SnCuSb in #31
functional: DFT (PBEsol)
density of states within about 0.2 eV of the Fermi level: 0.397 states/eV per atom
Drude plasma energy (mean over directions): 6.039 eV
resistivity times mean free path, ρλ (mean over directions): 12.51 10⁻¹⁶ Ω m²

Zr3TeSe5 in #157
functional: GAM
remark: doubtful: it includes the strain energy of another functional's geometry
formation energy: -0.8 eV per atom

Cd2GeSe4 in #82
functional: DFT (PBEsol)
shear modulus (Hill average): 17.45 GPa
Young's modulus (Hill average): 44.81 GPa
elastic constant C11: 54.80 GPa
elastic constant C12: 35.27 GPa
elastic constant C13: 24.50 GPa

Nb2VCN2 in #139
functional: r2SCAN meta-GGA
volume: 10 Å³ per atom

ordered Ir3Si0.5Ge0.5 in #121
functional: r2SCAN meta-GGA
lattice constant a: 5.264 Å
lattice constant c: 8.081 Å
density: 18.60 g/cm³
mean distance to the nearest neighbour: 2.479 Å
shortest distance from Si to its first shell of neighbours: 2.420 Å
longest distance from Si to its first shell of neighbours: 2.632 Å

Ti2ZnSb3 in P-4m2
functional: r2SCAN meta-GGA
volume: 20 Å³ per atom

Ga3AlCO4 in #9
functional: r2SCAN meta-GGA
mean electron effective mass: 0.32 electron masses

ZnMn3C in #221
functional: BLYP
net magnetic moment: 1.4 μB per atom
experiment: saturation moment per atom 0.948 μB (perovskite, ferromagnetic, per Mn atom)